Ba-Mg-Ag compound BaMg6Ag4 [P-6m2, no. 187], neutral point defect Ag_Mg (12-fold site), 33-atom supercell, referenced to the pure elements; N12 (remark: doubtful: it includes the strain energy of another functional's geometry); formation energy 0.12 eV
copper germanium telluride (Cu2GeTe3) [Fdd2, no. 43], neutral point defect V_Cu (site 2 of 3), 24-atom supercell, referenced to the pure elements; HSE06 (remark: doubtful: it includes the strain energy of another functional's geometry); formation energy 0.90 eV
MgPtAgGa [F-43m], Li substituting for Mg, 1 in 8; HSE06; density of states within about 0.4 eV of the Fermi level 0.273 states/eV per atom
gadolinium sulfofluoride (GdSF) [P4/nmm, no. 129], neutral point defect V_F, 24-atom supercell, referenced to the pure elements; HSE06 (remark: doubtful: it includes the strain energy of another functional's geometry); formation energy 6.22 eV
HfRhCuZn [F-43m], (110) surface, 8.7 Å film; r²SCAN+SOC; work function 4.43 eV
SiSe [Cmc21], sheet, 3 layers; HSE06+D3 (remark: doubtful); calculated band gap 0.74 eV
V-W-Mo compound V2WMo2 [R-3m, no. 166], (0001) face, thickness t = 17.7 Å; GGA-PBEsol; work function 4.02 eV
Pd8In [I4/mmm]; N12; volume 15.2 Å³/atom
Mg-Zr-Co compound MgZr3Co2 [P4/mmm, no. 123], (110) face, thickness t = 6.5 Å; GGA-PBEsol; largest spin moment on one atom 0.000 μB
6R-CaSi2 [R-3m], neutral Ca vacancy, 24-atom cell, Si-rich; GGA-PBEsol; formation energy 1.53 eV
Cr-Ru-Be-Sn compound Cr4Ru8Be3Sn [Pm-3m, no. 221]; LDA; magnetocrystalline anisotropy (positive for an easy axis) 0.000 meV/atom; magnetocrystalline anisotropy per volume (positive for an easy axis) 0.000 MJ/m³; orbital moment of the most magnetic element 0.003 μB; energy of mixing from CrRu2Sn and CrRu2Be in the Fm-3m structure 56.06 meV/atom; Poisson's ratio (Hill average) 0.326; longitudinal speed of sound in a polycrystal 6.547 km/s
ZnMoO4 [P21/c], (010) surface, 10.2 Å film; GGA-PBEsol; surface energy 0.26 J/m2
Ba2CaBiO6 [R-3]; HSE12; density of states within about 0.4 eV of the Fermi level 0.624 states/eV per atom
Co2Al [Cmmm]; GGA-PBEsol; volume 11.0 Å³/atom
Hf5Ge3 [P63/mcm]; r²SCAN+rVV10+SOC; density of states within about 0.4 eV of the Fermi level 0.476 states/eV per atom
In4NAs2Sb [R3m, no. 160], neutral point defect N_As (site 1 of 2), simulation box of 32 atoms; GGA-PBEsol; density of states within about 0.4 eV of the Fermi level 0.165 states/eV per atom
NiAlS2 [I-42d], neutral Li interstitial, 32-atom cell; GGA-PBEsol; density of states within about 0.4 eV of the Fermi level 0.571 states/eV per atom; spin polarisation near the Fermi level -41.89 %; net spin moment of the cell 6.345 μB; largest spin moment on one atom 0.730 μB
ZnAlSbTe [R3m, no. 160], (11-20) face, thickness t = 6.5 Å; HSE06; surface energy 0.47 J/m2
Ta2NbW3C6 (tantalum niobium tungsten carbide) [Cm, no. 8], point defect Hf_W (site 2 of 3), 1/6 substitution; r²SCAN (remark: doubtful); substitution energy 0.19 eV
lithium manganese dioxide (LiMnO2) [Fddd, no. 70], point defect Zn_Li, 1/8 substitution; HSE06; calculated widest gap near the Fermi level 2.159 eV; calculated gap between filled and empty levels 2.159 eV; net spin moment of the cell 1 μB; largest spin moment on one atom 4.303 μB
Ca-Mg-Au compound CaMg4Au2 [P4_2/mnm, no. 136], (001) face, thickness t = 11.1 Å; r²SCAN (remark: doubtful); density of states within about 0.2 eV of the Fermi level 0.437 states/eV per atom
Ni5Si (nickel silicide) [Pmmn, no. 59]; r²SCAN+rVV10; magnetic moment 0.27 μB/atom
beta-plumbic oxide [P4_2/mnm, no. 136], point defect C_O, 1/16 substitution; HSE06 (remark: doubtful: it includes the strain energy of another functional's geometry); substitution energy 6.87 eV
MgPbF6 (magnesium lead fluoride) [R-3, no. 148], (11-20) face, thickness t = 5.3 Å; HSE12; calculated band gap 5.34 eV
Ba2RhAuN (barium rhodium gold nitride) [P4/mmm, no. 123]; GGA-PBEsol; bulk modulus 69 GPa
Ta-Co-Cu compound Ta2Co3Cu3 [Cm, no. 8], (010) face, thickness t = 5.4 Å; LDA; density of states within about 0.2 eV of the Fermi level 1.107 states/eV per atom
Sr2MnS2F2 [P-4m2]; GW (G0W0 from r²SCAN); calculated widest gap near the Fermi level 4.657 eV; calculated gap between filled and empty levels 4.657 eV
KSrBr3 (potassium strontium bromide) [Cmcm, no. 63]; r²SCAN+rVV10; volume 34.4 Å³/atom
GaAl6Sb7 (gallium aluminum antimonide) [R3m, no. 160], neutral point defect V_Sb (site 7 of 7), simulation box of 42 atoms; HSE06; calculated gap between filled and empty levels 0.000 eV
FrRb4H5 (francium rubidium hydride) [Immm, no. 71], (100) face, thickness t = 8.5 Å; rSCAN; calculated band gap 2.59 eV
Sr-Mg-In-Sn compound SrMg2InSn [I4mm, no. 107], (100) face, thickness t = 4.7 Å; r²SCAN; density of states within about 0.2 eV of the Fermi level 0.500 states/eV per atom
Zr3Ga5 [Cmcm], (100) surface, 8.8 Å film; GGA-PBEsol; surface energy 2.17 J/m2